Calculated properties

r2SCAN meta-GGA run on BiAlTeO6 (P312) finished: hole mass (in the ab plane) = 0.86 m_e, hole mass (along c) = 0.47 m_e
r2SCAN+rVV10 run on C12H16N2OS (P-1) finished: hole mass (at 13° from [101]) = 16 m_e